r2SCAN predicts that a (010)-oriented surface of C₂Nb₂V (C2/m) (outermost layer C2Nb2V, subsurface C2Nb2V) has a work function of 4.14 eV.